Computed values

When Ba5Mn3O12F (space group P63/m) is calculated with r²SCAN+U, the hole effective mass m_h* in the (001) plane is 19 mₑ and the m*_h,∥c is 4.7 mₑ. We ran DFT (r2SCAN) on RhPt (space group R-3m) and found that its imaginary part of the interband dielectric function at 0.5 eV is 218, its imaginary part of the interband dielectric function at 0.75 eV is 104, its imaginary part of the interband dielectric function at 1 eV is 62, its imaginary part of the interband dielectric function at 1.25 eV is 43, its imaginary part of the interband dielectric function at 1.5 eV is 36 and its imaginary part of the interband dielectric function at 2 eV is 27. We ran DFT (r2SCAN) on PbCu2(TeO3)2Cl2 (space group P21) and found that its dE_g/dP is -43.8 meV/GPa, its calculated band-gap deformation potential dE_g/d ln V is 2.04 eV, its calculated derivative of the smallest direct gap with respect to ln V is 1.61 eV, its log-log slope of magnetic moment versus volume is 0.11 and its bulk modulus of elasticity is 46.5 GPa. When NaAuBr4 (space group P21/c) is calculated with r²SCAN+rVV10, the principal component of the electric field gradient at the sodium site is 0.51 ×10²¹ V/m², the asymmetry parameter η of the Na EFG tensor is 0.90, the absolute value of eQV_zz/h at the sodium nucleus is 1.28 MHz and the highest-frequency Na NQR line is 0.722 MHz. When YSc4Al5 (space group P4/mmm) is calculated with DFT (r2SCAN), the real dielectric function ε_1(633 nm) is -1.4 and the imaginary part of the relative permittivity at 633 nm is 30. We ran hybrid DFT (HSE06) on Ti2SeS3 (space group Pm) and found that its calculated bandgap is 0.27 eV. When yttrium scandium aluminium garnet (space group Ia-3d) is calculated with hybrid DFT (HSE06), the calculated minimum vertical gap between the valence and conduction bands is 6.11 eV and the calculated E_gap with SO coupling is 6.11 eV. As measured, it has a band gap of 6.0 eV (garnet, 298 K). We ran DFT (r2SCAN) on Sc6Ni5Pt (space group Cmmm) and found that its bare plasma frequency ω_pl is 5.85 eV, its v_F,rms is 5.72 ×10⁵ m/s, its ρ_0 × λ is 8.38 ×10⁻¹⁶ Ω m², its smallest intraband plasma frequency is 5.78 eV, its Drude plasma energy (maximum over directions) is 5.91 eV and its product of bulk resistivity and mean free path (ρ_0λ) along the optimal axis is 8.26 ×10⁻¹⁶ Ω m². We ran DFT (r2SCAN) on Cs3DyF6 (space group C2/m) and found that its volume is 23.8 Å³/atom. We ran r²SCAN+U on Mg30MnVO32 (space group P4/mmm) and found that its Mn atomic magnetic moment μ(Mn) is 4.20 Bohr magnetons and its V atomic magnetic moment μ(V) is -2.23 Bohr magnetons. When Eu8(CN)(CN2)3I9 (space group P3m1) is calculated with r²SCAN+rVV10, the formation energy per atom is -1.38 eV per atom. When CsNbCl6 (space group C2/c) is calculated with r²SCAN+rVV10, the m*_DOS (electrons) is 6.8 mₑ, the N_c at room temperature is 4.4e+20 per cm³, the energy separation to the next conduction band is 0.00 eV, the effective mass of holes is 8.0 mₑ, the hole DOS effective mass is 13 mₑ and the valence-band effective DOS at room temperature is 1.2e+21 per cm³. When Zr4Ta2Ga3C3 (space group C2/c) is calculated with DFT (r2SCAN), the 4d-projected electron count per Zr site in the occupied bands is 2.9, the occupied Zr 4d band center relative to the Fermi level is -2.72 eV, the 5d-projected electron count per Ta site in the occupied bands is 3.8, the occupied Ta 5d band center relative to the Fermi level is -3.06 eV, the 4s-projected electron count per Ga site in the occupied bands is 1.2 and the occupied Ga 4s band center relative to the Fermi level is -6.20 eV. We ran r²SCAN+U on Na2GaVF8 (space group Cmmm) and found that its m*_DOS (electrons) is 30 mₑ, its N_c at room temperature is 4.2e+21 per cm³, its separation between the lowest conduction band and the next one of the same spin is 1.67 eV, its energy distance to the bottom of the conduction band of opposite spin is 1.26 eV, its hole DOS effective mass is 14 mₑ and its valence-band effective DOS at room temperature is 1.4e+21 per cm³. We ran DFT (r2SCAN) on MoPt3Zn2 (space group P4/mmm) and found that its principal component of the electric field gradient at the zinc site is -2.38 ×10²¹ V/m², its asymmetry parameter η of the Zn EFG tensor is 0.00, its absolute value of eQV_zz/h at the zinc nucleus is 7.03 MHz and its highest-frequency Zn NQR line is 2.11 MHz. When ScHf2N3 (space group P-3m1) is calculated with DFT (r2SCAN), the imaginary part of the interband dielectric function at 0.5 eV is 50, the imaginary part of the interband dielectric function at 0.75 eV is 21, the imaginary part of the interband dielectric function at 1 eV is 6.6, the imaginary part of the interband dielectric function at 1.25 eV is 3.1, the imaginary part of the interband dielectric function at 1.5 eV is 1.7 and the imaginary part of the interband dielectric function at 2 eV is 0.73.